At the PET-OMat-S (machine-learned potential) level, a neutral Ga vacancy (site 1 of 6) in Ga6P3As2Sb (Pmm2) (24-atom cell, from the pure elements) shows a defect formation energy of 3.00 eV.
According to DFT (PBEsol), a neutral Sn-on-Ni antisite in Ni2AuSn4 (R-3m) (28-atom cell, from the pure elements) has a defect formation energy of 2.29 eV.
At the r2SCAN+SOC level, a neutral Hf vacancy (14-fold site) in Hf5Zn3 (P4/mmm) (32-atom cell, Hf-rich) (remark: doubtful: it includes the strain energy of another functional's geometry) shows a defect formation energy of 2.00 eV.
According to PET-MAD-S 1.6+D3(BJ) (machine-learned potential), neutral Si on the Ga site in Ga₂Si₂O₇ (C2/m) (33-atom cell, from the pure elements) has a defect formation energy of -1.24 eV.
At the TM level, neutral N in an interstitial position in Hf₆NbC₇ (R3̄m) (42-atom cell, from the pure elements) (remark: doubtful: it includes the strain energy of another functional's geometry) shows a defect formation energy of 2.73 eV.
According to HSE06 hybrid DFT, a neutral Li interstitial in BaZrP2 (R-3m) (28-atom cell, from the pure elements) (remark: doubtful: it includes the strain energy of another functional's geometry) has a defect formation energy of -0.29 eV.
According to HSE06 hybrid DFT, neutral Y on the Sn site in YPd₅Sn (P4/mmm) (28-atom cell, from the pure elements) (remark: doubtful: it includes the strain energy of another functional's geometry) has a defect formation energy of 0.58 eV.
According to r2SCAN meta-GGA, a neutral H interstitial in Cu3BiS4 (I-42m) (32-atom cell, from the pure elements) has a defect formation energy of 0.18 eV.